Computed values

Si dangling bond (backed by three C) with P in place of the Si near the interface of nitrided SiO2 on the polar faces of 4H-SiC, 0.7 Å from interface 1 into the 4H-SiC, Si-face (0001) 4H-SiC in contact with nitrided SiO$_{2}$; HSE (remark: one site in one model; one charge is only metastable; this method missed its lab check); Fermi level above the 4H-SiC VBM at which charge states +2 and +1 have equal formation energy -0.12 eV